compound, symmetry, case, method, remark, result
anatase TiO2, #141, "titanium-site copper, spin magnetic moments of 3 and 2 μB in charge states 0 and -1, respectively", HSE06 hybrid DFT, the same atoms are lower as another defect; such values missed their lab check, "effective phonon frequency ħΩ for charge state 0 in the 0/-1 configuration coordinate diagram 36 meV; ΔE_rel at q = -1, initial geometry q = 0 1.09 eV; SHR in charge state -1, from the geometry of charge state 0 24; effective phonon frequency ħΩ for charge state -1 in the 0/-1 configuration coordinate diagram 38 meV; emission bandwidth at 0 K for electron capture by a center of charge 0 0.51 eV"
bare buckled-dimer Si(100)-p(2×2) surface, -, "band of the C-C stretch of CH3 bonded to C (mixed with the N-C stretch of CH2 bonded to C and N; N-C stretch of CH3 bonded to N; the 2nd highest in wavenumber of 3 such; one mode per cell) at the reacting site after the step Hf(NEtMe)4 → Hf(NEtMe)3* + NEtMe*, cell area 1.2 nm²", DFT (PBEsol), the product may have lower forms, harmonic frequency ω 990 cm-1